GGA-PBEsol run on Be2Zn2TeS3 (Cm, monoclinic) finished: direction-averaged optical dielectric constant = 6.421, n_avg (long-wavelength limit, mean over directions) = 2.534